DFT results

* Ca2InTaO6 [C2/m]: r²SCAN shifted to the HSE06 gap index of refraction along b at a wavelength of 589 nm 2.00, 589 nm refractive index along an indicatrix axis inclined at 8° to a 2.01, n(589 nm) nearly ⊥ ab 2.03
* La2Ir4SbAs3 [P-4m2]: r²SCAN 4p orbital population per As atom (occupied states) 3.4, EF-referenced center of mass of the occupied As 4p partial DOS -4.86 eV
* KEuIrH6 [F-43m]: r²SCAN E_f -0.62 eV atom⁻¹
* YHfRh [Pnma]: r²SCAN Bader volume averaged over Y sites 16.6 Å³, Bader volume averaged over Hf sites 17.7 Å³, Bader volume averaged over Rh sites 31.8 Å³